Calculated properties

Task: estimate the rev-vdW-DF2 result for the band of the antisymmetric Si-O stretch of O bonded to two Si (one mode per cell) at the reacting site after the step O-H* + SiMe3(OEt) → O-SiMe2(OEt)* + CH4 on low-cristobalite SiO2(101) (single-silanol coverage: 4.9 nm⁻²) (in-plane cell area of 1.6 nm²) (remark: not checked against measurements; the product may have lower forms).
Answer: infrared band strength per cell for out-of-plane polarisation 330 km/mol